Calculated properties

Ca3NSb (P63/mmc), substitutional tin on the antimony site, site fraction 1/6
functional: HSE06
remark: doubtful
total spin moment m_s of the cell: 0.250 Bohr magnetons
maximum atom-resolved spin moment: 0.038 Bohr magnetons

copper(II) orthovanadate (Cu3V2O8) (P-1), substitutional zirconium on the vanadium site, site fraction 1/4
functional: HSE06
remark: doubtful: two programs disagree under PBEsol
total spin moment m_s of the cell: 5 Bohr magnetons

In2Ga2As3Sb (Pmm2), neutral antimony on the gallium site (next to 2 As and 2 Sb), supercell size: 32 atoms
functional: SCAN+rVV10
remark: doubtful
total spin moment m_s of the cell: 0.496 Bohr magnetons
maximum atom-resolved spin moment: 0.077 Bohr magnetons

Cs4In2SeCl9 (I4/mmm), middle dopant pair
functional: TASK
total spin moment m_s of the cell: 2 Bohr magnetons
maximum atom-resolved spin moment: 0.530 Bohr magnetons

Al7P3As3Sb (Imm2), neutral vacancy on the arsenic sublattice (site 3 of 3), supercell size: 28 atoms
functional: LDA
remark: doubtful
total spin moment m_s of the cell: 0.000 Bohr magnetons
maximum atom-resolved spin moment: 0.000 Bohr magnetons

NiAs-type MgTe (P63/mmc), Sn substituting for Te, 1 in 36
functional: r2SCAN
total spin moment m_s of the cell: 2 Bohr magnetons
maximum atom-resolved spin moment: 0.630 Bohr magnetons

Ba2TiO4 (P21/c), Br substituting for O (site 1 of 4), 1 in 16
functional: LDA
total spin moment m_s of the cell: 1 Bohr magnetons
maximum atom-resolved spin moment: 0.324 Bohr magnetons

Al4N3P (Pm), neutral vacancy on the nitrogen sublattice (site 2 of 3), supercell size: 32 atoms
functional: AM05
remark: doubtful: the moment doesn't fit the electron count, so bands are partly filled on this k-mesh
total spin moment m_s of the cell: 0.611 Bohr magnetons
maximum atom-resolved spin moment: 0.050 Bohr magnetons

Ag2PbMnCl6 (R-3), neutral Cl vacancy, 30-atom cell
functional: r2SCAN
total spin moment m_s of the cell: 14 Bohr magnetons
maximum atom-resolved spin moment: 4.573 Bohr magnetons

Al5P2As2Sb (R3m), substitutional silicon on the phosphorus site (site 1 of 2), site fraction 1/8
functional: PBEsol
remark: doubtful: the moment doesn't fit the electron count, so bands are partly filled on this k-mesh
total spin moment m_s of the cell: 0.555 Bohr magnetons
maximum atom-resolved spin moment: 0.056 Bohr magnetons

Al2NP (P3m1), substitutional oxygen on the phosphorus site (site 2 of 2), site fraction 1/8
functional: N12
remark: doubtful
total spin moment m_s of the cell: 0.222 Bohr magnetons
maximum atom-resolved spin moment: 0.008 Bohr magnetons

chalcopyrite magnesium silicon phosphide (I-42d), substitutional nickel on the silicon site, site fraction 1/16
functional: PBEsol+SOC
total spin moment m_s of the cell: 1.996 Bohr magnetons
maximum atom-resolved spin moment: 0.669 Bohr magnetons
maximum absolute site-resolved orbital moment m_orb: 0.029 Bohr magnetons

scheelite lutetium orthovanadate, substitutional titanium on the lutetium site, site fraction 1/4
functional: r2SCAN+rVV10
total spin moment m_s of the cell: 1 Bohr magnetons
maximum atom-resolved spin moment: 0.713 Bohr magnetons

KCuSe (P63/mmc), substitutional arsenic on the selenium site, site fraction 1/8
functional: HSE06
remark: doubtful: a missing or small moment may come from starting with too little spin, or none
total spin moment m_s of the cell: 0.000 Bohr magnetons
maximum atom-resolved spin moment: 0.000 Bohr magnetons

BeHgZn2S4 (R3m), Cu substituting for Zn (site 2 of 2), 1 in 8
functional: DD-RSH-CAM
remark: doubtful
total spin moment m_s of the cell: 0.000 Bohr magnetons
maximum atom-resolved spin moment: 0.000 Bohr magnetons

Cd4S3Te (P-4m2), neutral vacancy on the cadmium sublattice (next to 2 S and 2 Te), supercell size: 32 atoms
functional: LDA
remark: doubtful: the moment doesn't fit the electron count, so bands are partly filled on this k-mesh
total spin moment m_s of the cell: 0.734 Bohr magnetons
maximum atom-resolved spin moment: 0.238 Bohr magnetons